We ran r²SCAN on AgAl3 in Cmmm, orthorhombic and found that its density of states within about 0.2 eV of the Fermi energy is 0.329 states/eV per atom and its ⟨vF⟩ is 10.82 10⁵ m/s.